Formula  Case  Functional  Remark  Zr 3d5/2 core-level shift with respect to the substrate line [eV]
clean monoclinic ZrO₂(1̄11) surface  surface Zr atom (bonded to 6 O, and to O of the adsorbate; 0.8 Å below the adsorbate-free surface's top heavy atom; one of 2 alike) beside intact adsorbed HCOOH, adsorbed at an areal density of 0.75/nm²  PBEsol ΔSCF on r²SCAN+rVV10 geometries  its lab check passed, but had no case like this; at best metastable, as a reacted form is lower; less sure for a transition metal in a compound  -0.07